Calculated properties

Task: estimate the rev-vdW-DF2 result for substitutional In at the Ti site 0.4 Å below the Si/Ti-terminated TiSi(210) surface (b shortest, a longest axis (b < c < a)).
Answer: perpendicular height of indium measured from the outermost atoms of the clean surface 0.17 angstrom, off-center displacement of In 0.60 angstrom, nearest In–Si separation 2.68 angstrom, nearest In–Ti separation 3.21 angstrom, AIM atomic charge q_In 0.31 e and maximum host-atom displacement 0.18 angstrom